At the DFT (LDA) level, MoNbCo6 (space group P4/mmm) (remark: doubtful) shows an E_form of -0.21 eV per atom.

At the PET-OMat-S (machine-learned potential) level, Al4Hf2C5 (space group R-3m) shows an E_form of -0.45 eV per atom.

At the SevenNet-0 (machine-learned potential) level, YScO3 (space group Pm-3m) shows an E_form of -3.10 eV per atom.

At the MACE-MPA-0 (machine-learned potential) level, SrCaHfTiO6 (space group F-43m) shows an E_form of -3.36 eV per atom.

According to PET-MAD-S 1.6 (machine-learned potential), TaW2Mo2 (space group Cm) has an E_form of -0.08 eV per atom.

At the r2SCAN+D3(BJ) level, BiVC2 (space group P63mc) shows an E_form of 0.83 eV per atom.

At the DFT-PBE level, Cd2BiCl (space group R-3m) shows an E_form of -0.24 eV per atom.

At the DFT (LDA) level, MgBi2TiO6 (space group R-3) shows an E_form of -2.37 eV per atom.